The silicon–vacancy complex (Si_{Hf}–V_{O}) in polar orthorhombic HfO2 (Pca2_1) (charge -3, spin 1/2, on the O site with 3 Hf at a mean 2.10 Å, about C1 symmetry, nucleus: Hf with 6 O at 2.03 to 2.23 Å, 3.14 Å from the atom with the most spin) was studied in HSE06 (remark: hardly checked against measurements for such a metal; the electron may be partly the host's own; the orbital term is left out, and may be large; the isotropic part lacks core polarization), where its smallest-magnitude principal value of the ¹⁷⁷Hf hyperfine tensor equals 183 MHz, its ¹⁷⁷Hf principal hyperfine coupling constant (middle by magnitude) equals 186 MHz and its largest-magnitude principal value of the ¹⁷⁷Hf hyperfine tensor equals 215 MHz.